At the PET-OMat-S (machine-learned potential) level, V<sub>2</sub>Mo<sub>8</sub>Ge<sub>3</sub>Si<sub>3</sub> (C2) shows a B<sub>0</sub> of 216 GPa. At the DFT-PBEsol level, the (001) face of MnP-type nickel monosilicide (Pnma) (5.5 Å slab) shows a surface energy of 2.1 J/m2. At the MACE-MPA-0 (machine-learned potential) level, CoPtSi4 (R-3m) (remark: without LO-TO splitting) shows a highest phonon wavenumber at q = 0 (without LO–TO splitting) of 357 cm-1. At the DFT-PBE level, In<sub>8</sub>AsPSb<sub>6</sub> (Imm2) shows an atomic volume of 34 Å³ per atom.